Computed values

[r2SCAN] Ni5Ru3Si12 (space group C222): mean atomic volume = 13.1 Å3/atom
[r2SCAN] Pd5Sn7 (space group I4mm), arsenic on the tin site (site 2 of 3), 1 in 21: DOS near EF (about ±0.4 eV) = 0.368 states/eV per atom
[vdW-DF-cx] antiperovskite Ti3TlC: mean atomic volume = 15.1 Å3/atom
[r2SCAN] Fe3Co (space group P4/nmm): magnetization M = 2.49 μ_B/atom; vs lab value: Fe3Co (phase not stated): saturation moment per atom = 2.5 μB (approximate peak value of Fe-Co alloys near this composition)